We ran HSE06 on an O vacancy with added NH near the interface of amorphous HfO2 on amorphous In2O3 (5.4 Å into the amorphous HfO2 from interface 1) (remark: one site in one model; a metastable level; the passivant doesn't stay bonded at the defect; the defect moves or rebonds away from this site; a nearby site is lower; a lower state of another sort isn't counted; includes a wider rearrangement of the stack; its depth differs with its charge; this method missed its lab check) and found that its (+3/+2) charge transition level above the VBM of amorphous In₂O₃ is 1.37 eV.